First-principles data

* Li1 Pa1 S5 Sn2 (Cmc2₁): r²SCAN+rVV10 lithium electric field gradient (Vzz) -0.125 ×10²¹ V/m², EFG asymmetry parameter η at the Li site 0.70, unsigned quadrupole coupling constant (QCC) of Li 0.121 MHz, highest Li NQR frequency 0.065 MHz